Calculated properties

At the rev-vdW-DF2//r2SCAN+rVV10 level, the reaction MoO2Cl2 → MoO2Cl* + Cl* at a full inhibitor layer of methoxytrimethylsilane (bound by SiMe3(OMe) → SiC4H11O* + ½ H2; 2.6 per nm²), less one molecule per cell, on clean (110) facet of Mo (1.54 nm² cell) (remark: not checked against measurements) shows a reaction energy from the separated reactants to the adsorbed products of -4.99 eV.
At the r2SCAN with semicore states level, a Ga atom (bonded to 4 O at 1.82 to 1.85 Å) in amorphous mixed oxide of indium, gallium and zinc in the atomic proportions 4:2:3 (defect-free, quenched sample 1) (remark: such values missed their lab check; a learned potential made the glass) shows a ⁷¹Ga quadrupolar coupling constant C_Q of -8.2 MHz.
According to ωB97X-D3(BJ), the reactant complex of the gas-phase protolysis Cu(acac)2 + HCl → Cu(acac)Cl + Hacac (doublet; Hacac: acetylacetone (enol), acac: acetylacetonate) has a H-O bond distance (bond that forms during the reaction) of 1.93 Å and a Mayer bond order for the hydrogen–oxygen bond established in the course of the reaction of 0.04.
At the DFT (r2SCAN) level, Sᵢ in W in Im3̄m, no. 229 (most stable site, S next to 6 W, S taken from S2 gas) (remark: not checked against measurements) shows a heat of solution without zero-point correction of 5.49 eV and an E_sol (with ZPE) of 5.55 eV.
At the DFT (r2SCAN) level, an In atom (bonded to 6 O; 3.66 Å from the defect) at an O vacancy holding one H (charge +1; as H on metal; the missing O was bonded to 2 In and 1 Ga; nearest metals Ga at 1.8 Å, In at 2.6 Å, In at 2.6 Å, Ga at 2.9 Å and In at 3.6 Å) in amorphous In-Ga mixed oxide with a molar In-to-Ga ratio of 3:1 (remark: not checked against measurements; a learned potential made the glass; without the cell's charged background, about 0.2 eV higher per unit of positive charge; with the core hole its sign may differ) shows an initial-state In 1s core-level binding energy shift relative to the In average in the defect-free film of -0.29 eV and an initial-state In 1s core-level binding energy shift relative to the same atom in the defect-free structure of -0.02 eV.
At the scalar-relativistic MP2 level, the isolated neutral V–Co diatomic system (lowest electronic state found, spin-unrestricted) (remark: less sure, as one determinant describes the pair poorly; unlike r2SCAN's) shows a net number of unpaired spins at a separation of 1.3 Å of 0.00 and a net number of unpaired spins at a separation of 1.4 Å of 0.00.
At the rev-vdW-DF2 level, the band of the antisymmetric Si-Cl stretch of Cl bonded to Si (one mode per cell) at the reacting site after the step SiH2Cl2(g) → SiHCl2* + H* (at two bonded surface atoms (bare Ge and bare Ge)) on otherwise hydrogen-covered silicon (110) face (1.3 nm² cell) (remark: the product may have lower forms) shows a ⟨d⟩ of the stretching bonds of 2.074 Å.
According to r2SCAN-D4/SMD//B3LYP-D4 with 12 explicit outer waters, the ligand exchange [Hf(OH)₄(H₂O)₂] + C₂H₆O₂ → [Hf(C₂H₅O₂)(OH)₃(H₂O)] + 2 H₂O in water (ligand, in any protonation state: ethylene glycol) (remark: not checked against measurements, and ωB97M-V/SMD's mean absolute error on binding constants is 1.8 log units) has a log K_eq at 25 °C of 2.2.
According to r2SCAN+rVV10, wurtzite GaN alloyed with Sc at 50% of the cation sites (stress-free, one quasi-random Ga24Sc24N48 cell) (remark: not checked against measurements) has a k_t² of 26.8 %.
According to r2SCAN+rVV10, a free-standing (011) film of 4 cation layers cut from monoclinic (P21/c) ZrO2 (bare) (remark: this method missed its lab check) has a relative change in interlayer spacing from the bulk value for cation layers 1 and 2 (layer 1 at the surface, mean of the two faces) of -21.4 % and a relative change in interlayer spacing from the bulk value for cation layers 2 and 3 (layer 1 at the surface, mean of the two faces) of 12.2 %.
At the rev-vdW-DF2 level, H₂* dissociation into 2 H* on the Si/Ti-terminated Ti₅Si₃(0001) surface (remark: the program warned about an electronic state; the saddle is mainly another motion than the bond's breaking) shows a length of the breaking H-H bond at the TS of 0.84 Å, a magnitude of the imaginary frequency at the transition state in the rigid-slab approximation of 322 cm⁻¹, a net Bader charge of the adsorbate at the transition state of -0.20 e and a ZPE difference between transition state and initial state of -0.03 eV.
According to DFT (LDA), layered hexagonal (held flat) AlN with B on 4.17% of the cation sites (clamped to the wurtzite phase's (0001) plane at -3% biaxial strain, one quasi-random Al46B2N48 cell) (remark: not checked against measurements) has a relative energy with respect to the wurtzite film of 646.9 meV per formula unit.